Computed values

C₂₈H₄₀O₂ (P1̄, #2) was studied in r2SCAN+SOC, where its valence-band spin splitting equals 0.00 meV, its linear-in-k valence-band spin-splitting parameter equals 0.00 eV Å, its spin splitting of the conduction band equals 0.00 meV and its spin-splitting coefficient αCB equals 0.00 eV Å.
Cs₂Pd₃Po₄ (Fmmm, #69) was studied in r2SCAN+SOC, where its valence-band spin splitting equals 0.00 meV, its linear-in-k valence-band spin-splitting parameter equals 0.00 eV Å, its spin splitting of the conduction band equals 0.00 meV and its spin-splitting coefficient αCB equals 0.00 eV Å.
BiRhTiO₆ (P312, #149) was studied in r2SCAN, where its bulk modulus B equals 110 GPa.
Within r2SCAN, Sr₃Ag₄Ge₂ (C2/m, #12) is found to have an elastic stiffness C46 of 3.1 GPa.
Within r2SCAN, CaYPt2Ga2 (P-3m1) is found to have an electric field gradient Vzz at Ca of -1.81 ×10²¹ V/m², a (Vxx − Vyy)/Vzz at the Ca site of 0.00, a size of the Ca NMR quadrupolar coupling CQ of 1.78 MHz, a highest zero-field quadrupole resonance frequency of the Ca nuclei of 0.382 MHz, an electric field gradient Vzz at Y of -2.14 ×10²¹ V/m² and a (Vxx − Vyy)/Vzz at the Y site of 0.00.
LaIr₄In₆ (I4̄2m, #121) was studied in r2SCAN, where its electric field gradient Vzz at La equals 14.9 ×10²¹ V/m², its (Vxx − Vyy)/Vzz at the La site equals 0.00, its size of the La NMR quadrupolar coupling CQ equals 74.2 MHz and its highest zero-field quadrupole resonance frequency of the La nuclei equals 15.9 MHz.
BaRhPuS₃ (Cmcm, #63) was studied in r2SCAN, where its magnitude of the spin contribution to the rhodium magnetic moment in the presence of SOC equals 0.47 μB and its magnitude of the spin contribution to the plutonium magnetic moment in the presence of SOC equals 4.11 μB.
Zr₃AlN (Cmcm, #63) was studied in r2SCAN, where its mean atoms-in-molecules (AIM) charge on Zr equals 1.17 e, its mean atoms-in-molecules (AIM) charge on Al equals -1.55 e and its mean atoms-in-molecules (AIM) charge on N equals -1.96 e.
C₁₂H₆O₂S₂ (P2₁/c, #14) was studied in r2SCAN+SOC, where its valence-band spin splitting equals 0.00 meV, its linear-in-k valence-band spin-splitting parameter equals 0.00 eV Å, its spin splitting of the conduction band equals 0.00 meV and its spin-splitting coefficient αCB equals 0.00 eV Å.
Within r2SCAN, the 237Np Mössbauer parameters of Na₂LiNpCl₈ (P2/m, #10) is found to have an isomer shift at Np nuclei (NpAl₂ standard) of -25 mm/s.
V₂CuSn (P4/mmm, #123) was studied in r2SCAN, where its V 3d orbital occupancy per atom equals 4.0, its EF-referenced center of mass of the occupied V 3d partial DOS equals -1.78 eV, its Cu 3d orbital occupancy per atom equals 9.7, its EF-referenced center of mass of the occupied Cu 3d partial DOS equals -3.51 eV, its Sn 5s orbital occupancy per atom equals 1.4 and its EF-referenced center of mass of the occupied Sn 5s partial DOS equals -8.66 eV.
Ca₂BiInO₆ (P2₁/c, #14) was studied in HSE06, where its calculated energy gap equals 2.58 eV.